First-principles data

At the PET-OMat-S (machine-learned potential) level, trigonal HfMoN2 [No. 164] shows an E_form of -0.89 eV atom⁻¹.
At the r²SCAN level, trigonal ordered Ga0.375Al0.625N [No. 156] (P3m1 ordered phase, 38% dissimilar pairs) (remark: doubtful: it includes the strain energy of another functional's geometry) shows an E_form of -1.30 eV atom⁻¹.